Computed values

AlBN2 in P-4m2, #115 / mBJ / calculated widest gap near the Fermi level 4.186 eV / calculated gap between filled and empty levels 4.186 eV